Calculated properties

band alignment in G0W0 (on r2SCAN's bands) run on LiLa3SiS7(10-10) surface (P6_3), against: water finished: limiting margin for splitting neutral water by G0W0 at the most stable face = 0.54 eV